First-principles data

At the r2SCAN+rVV10//rev-vdW-DF2 level, (CH3)3CNH2* dissociation to CH3C(CH2)(CH3)NH2* and H* on the Mo(110) surface with 2.3 preadsorbed EtCp ligands per nm² (simulation cell of 1.75 nm² in the surface plane) (remark: the same calculation in rev-vdW-DF2 missed its lab check on clean surfaces' barriers; any barrier to entering the layer is left out) shows an ETS relative to the gas-phase reactant of -0.08 eV.